Computed values

Calculations on a (3 1 -1)-oriented Pb2SO4F2 surface (space group C2/c) (top layer PbO3F, then S, from the bulk band edges) with r2SCAN yield an ionisation energy of 6.38 eV. Calculations on a (1 0 0)-oriented Co2Si-type Sr2Ge surface (top layer Sr, then Sr, from the bulk band edges) with HSE06 yield an ionisation energy of 2.34 eV.